Calculated properties

We ran r2SCAN on CuLiO4Sr2 (P4/mmm) and found that its average electron effective mass is 1.31 m_0. When InSe (C2/m) is calculated with r2SCAN+D3(BJ) (remark: doubtful: it relaxed to a cell whose proportions differ from the given one's by over 8%), the average electron effective mass is 0.25 m_0. Experiment gives InSe (phase not stated) an electron mass of 0.143 m_e.